Simulation summary

Fe6AlGaSi4 [P6/mmm] by DFT-LDA => net spin moment 0.65 μ_B/atom
(11$\bar{2}$0) K$_2$PbSnAs$_2$ surface [P3m1], 6.3 Å thick film by BLYP => surface energy per unit area 0.23 J m-2
(100) Ta$_5$Mo surface [C2/m], 14.7 Å thick film by DFT (PBEsol) => surface energy per unit area 2.85 J m-2
Pt$_3$AgCu$_8$ [Pmmm], substitutional gold on the copper site (site 4 of 5), sublattice concentration 1/32 by DFT (r2SCAN) => unit-cell parameter a 3.668 Å, b-axis length 3.761 Å, lattice parameter c 11.40 Å, average distance from the dopant site to its 12 nearest neighbors 2.679 Å, per-atom volume change ΔV/V$_0$ 1.096 %
SrRuSi$_2$, slab model of the (010) surface, slab thickness of about 8 Å, indexed in the ordered cell, Ru atoms nearest the surface replaced with Fe by DFT (PBEsol) => work function Φ 3.34 eV
Sr$_3$Fe$_2$O$_4$Cl$_2$ [I4/mmm], neutral hydrogen at an interstitial site, supercell size: 33 atoms by hybrid DFT (HSE06) => total spin moment per cell 21 μB, maximum local spin moment 3.379 μB
NiF$_3$, slab model of the (11$\bar{2}$0) surface, roughly 10 Å in thickness, outermost F sites occupied by Cl by hybrid DFT (HSE06) => maximum local spin moment 1.726 μB
Mg$_2$Sc$_2$Pd [I4/mmm], neutral scandium-on-palladium antisite defect, vs. pure elements, 25 atoms/cell by DFT (r2SCAN) => formation enthalpy 2.56 eV